DFT results

NbW in Fd-3m, -2% uniaxial strain along [001] by HSE06 → DOS near E_F (about ±0.2 eV) 0.574 states/eV per atom, average v_F 8.080 10⁵ m/s, strain energy per atom 6.918 meV/atom, uniaxial stress (+ tensile, − compressive) -6.867 GPa